According to r2SCAN+rVV10, CaLa4Se5 in I4/m has a C16 of 27.1 GPa.
According to DFT (r2SCAN), CuPt4Se8 in F-43m has an imaginary part of the interband dielectric function at 3 eV of 12 and an imaginary part of the interband dielectric function at 5 eV of 5.3.
At the hybrid DFT (HSE06) level, CsLi2Br3 in Pbcn shows a theoretical electronic band gap of 5.76 eV.
According to DFT (r2SCAN), Ti2TaAg in P4/mmm has a Ti-3d N(E_F) per eV per Ti atom of 0.89, a Ta-5d N(E_F) per eV per Ta atom of 0.32 and an Ag-4d N(E_F) per eV per Ag atom of 0.048.
At the DFT (r2SCAN) level, ordered Ba0.75Sr0.25Sn3 in Pmm2 shows an average Ba Bader charge of 1.24 e, an average Sr Bader charge of 1.40 e and an average Sn Bader charge of -0.43 e.
At the hybrid DFT (HSE06) level, Cu2ZrTe2S in C2/m shows a theoretical E_g (direct) of 0.49 eV, a theoretical band gap including spin-orbit coupling of 0.08 eV and a theoretical direct gap E_g,dir with spin-orbit coupling included of 0.42 eV.
According to hybrid DFT (HSE06), Cs2AgYBr6 in Fm-3m has a theoretical electronic band gap of 4.67 eV.
At the r2SCAN+rVV10 shifted to the HSE06 gap level, KNa2Ag3Cl6 in C2/m shows a RI at 589 nm (32° from the c axis) of 1.81, a refractive index for 589 nm light polarised parallel to the b-axis of 1.82 and a n (λ = 589 nm, E at 44° to a) of 1.83.
According to DFT (r2SCAN), Ni2GaSi3 in C222_1 has a gallium electric field gradient (V_zz) of -1.72 ×10²¹ V/m², a (V_xx − V_yy)/V_zz at the Ga site of 0.02, a magnitude of the Ga quadrupole coupling constant of 7.10 MHz and a highest NQR transition frequency for Ga of 3.55 MHz.
According to DFT (r2SCAN), Y5PdAl4 in P4/mmm has a bare plasma frequency ω_pl of 3.17 eV, a v_F,rms of 5.20 ×10⁵ m/s, a ρ_0 × λ of 26.6 ×10⁻¹⁶ Ω m², an ω_p,min of 2.22 eV, a maximum plasma frequency of 3.55 eV and a ρ × λ (best axis) of 21.5 ×10⁻¹⁶ Ω m².
According to DFT (r2SCAN), Ba2HgCrO6 in P-1 has a number of electrons in occupied 5p states per Ba atom of 5.9, a barium 5p band centre (filled states only, valence band top at zero) of -10.89 eV, a number of electrons in occupied 5d states per Hg atom of 9.6, a mercury 5d band centre (filled states only, valence band top at zero) of -5.85 eV, a number of electrons in occupied 3d states per Cr atom of 3.9 and a chromium 3d band centre (filled states only, valence band top at zero) of -4.96 eV.
At the r2SCAN+rVV10 level, C14H26CoO6 in P-1 shows a hole effective mass along the a axis of 35 m_e.
At the DFT (r2SCAN) level, Zr2Cu in C2/m (remark: metallic, and in good metals electrons carry most of the heat) shows a Pugh ratio (K/G) of 3.50, a v_l of 4.65 km s⁻¹, a transverse acoustic velocity of 2.11 km s⁻¹, a v_m of 2.38 km s⁻¹, a Debye temperature θ_D of 264 K and a theoretical minimum κ_L of 0.68 W/m·K.
At the r2SCAN+rVV10 level, La6As3P2Te in C2/m shows a La–As nearest-neighbor distance of 2.99 Å, a La–P nearest-neighbor distance of 3.04 Å and a La–Te nearest-neighbor distance of 3.19 Å.
According to DFT (r2SCAN), Hf2ZnAl3 in P6_3/mmc has a hafnium electric field gradient (V_zz) of -8.27 ×10²¹ V/m², a (V_xx − V_yy)/V_zz at the Hf site of 0.00, a magnitude of the Hf quadrupole coupling constant of 674 MHz, a highest NQR transition frequency for Hf of 144 MHz, a zinc electric field gradient (V_zz) of 3.47 ×10²¹ V/m² and a (V_xx − V_yy)/V_zz at the Zn site of 0.00.
At the r2SCAN+rVV10 level, BaNdAgS3 in Cmcm shows an E_form of -1.91 eV atom⁻¹.